compound & system & theory & remark & mixing energy relative to isostructural InTe and InS sheets [meV atom⁻¹] \\
\hline
ordered InTe0.5S0.5 & sheet & r2SCAN & doubtful: it includes the strain energy of another functional's geometry & 13.25 \\